Simulation summary

* Ni₄BaO₈ (R-3m): r2SCAN+U Vzz(Ba) -36.2 ×10²¹ V/m², quadrupole asymmetry parameter for barium 0.00, magnitude of CQ(Ba) 206 MHz, position of the highest-frequency peak in the barium NQR spectrum 103 MHz
* AuRb₃Te₂ (R-3c): hybrid DFT (HSE06) computed energy band gap 2.9 eV